First-principles data

We ran DFT (r2SCAN) on 3C-SiC (F-43m) with Mn on 3.12% of the C sites (1.5×10²¹ cm⁻³) (periodic array of neutral dopants, at the undoped r2SCAN lattice, site symmetry m, no spin-orbit coupling) (remark: not checked against measurements; another form is close in energy, and other methods may prefer it; the valence band edge is ill-defined) and found that its theoretical mean energy of the third-lowest minority-spin impurity band in the gap (above the valence band edge) is 1.47 eV, its theoretical bottom of the third-lowest minority-spin impurity band in the gap (above the valence band edge) is 1.34 eV, its theoretical top of the third-lowest minority-spin impurity band in the gap (above the valence band edge) is 1.59 eV, its filling of the third-lowest minority-spin impurity band in the gap is 100 %, its share on Mn of the third-lowest minority-spin impurity band in the gap is 66 % and its share on Mn's neighbors of the third-lowest minority-spin impurity band in the gap is 8.0 %.